Simulation summary

Q: What does PBE give for 2H-silicon carbide?
A: The structural energy difference relative to the R3m form is 3.26 meV per atom.